First-principles data

We ran ωB97X-D3(BJ) on gaseous Ir(CH2CHCHCH2)Cp and found that its dipole moment is 1.31 D.

When gaseous SO2F2 (name: sulfuryl fluoride) is calculated with ωB97M-V without VV10//ωB97X-D3(BJ), the dipole moment is 1.13 D.

We ran scalar-relativistic r2SCAN on an isolated pair of neutral C and Cd atoms (lowest electronic state found, positive if the Cd end is positive) and found that its dipole moment (0.15 Å apart) is -0.60 D, its dipole moment (0.2 Å apart) is -1.26 D, its dipole moment (0.25 Å apart) is -1.07 D, its dipole moment (0.3 Å apart) is 0.73 D, its dipole moment (0.35 Å apart) is 0.37 D and its dipole moment (0.4 Å apart) is -0.23 D.

We ran scalar-relativistic r2SCAN on an isolated system of one neutral carbon atom and one neutral bismuth atom (most stable electronic state found, plus sign indicates excess positive charge on the Bi side) and found that its dipole moment (1.8 Å apart) is 2.33 D and its dipole moment (2 Å apart) is 2.35 D.

When gaseous BH(NH3) (name: amminehydridoboron) is calculated with ωB97M-V without VV10//ωB97X-D3(BJ) (remark: a ground state's spin is unsure), the dipole moment is 6.26 D.

We ran scalar-relativistic r2SCAN on an isolated system of one neutral germanium atom and one neutral silver atom (most stable electronic state found, plus sign indicates excess positive charge on the Ag side) and found that its dipole moment (1.3 Å apart) is 0.00 D, its dipole moment (1.4 Å apart) is 0.36 D, its dipole moment (1.5 Å apart) is 0.71 D, its dipole moment (1.6 Å apart) is 0.22 D, its dipole moment (1.8 Å apart) is 0.69 D and its dipole moment (2 Å apart) is 0.95 D.

We ran scalar-relativistic r2SCAN on an isolated system of one neutral indium atom and one neutral tantalum atom (most stable electronic state found, plus sign indicates excess positive charge on the Ta side) and found that its dipole moment (0.4 Å apart) is -0.10 D, its dipole moment (0.45 Å apart) is 1.75 D, its dipole moment (0.5 Å apart) is 3.42 D, its dipole moment (0.6 Å apart) is 4.39 D, its dipole moment (0.7 Å apart) is 4.23 D and its dipole moment (0.8 Å apart) is 3.55 D.

We ran PBE0-D3(BJ) on gaseous WOBr3 and found that its dipole moment is 1.37 D, its HOMO energy is -6.38 eV, its computed HOMO-LUMO gap is 2.66 eV, its zero-point energy is 14.5 kJ/mol and its standard entropy at 298 K is 409 J/(mol K).